Simulation summary

Crystal & System & Method & Remark & Mean Bader charge of Yb [e] & Mean Bader charge of Zr [e] & Mean Bader charge of O [e] \\
\hline
tetragonal (P42/nmc) ZrO2 with Yb on 18.8% of the cation sites and compensating vacancies on 4.69% of the O sites & stress-free, one quasi-random Zr26Yb6O61 cell & r2SCAN+rVV10 & nearer to cubic than to tetragonal & 2.23 & 2.69 & -1.36 \\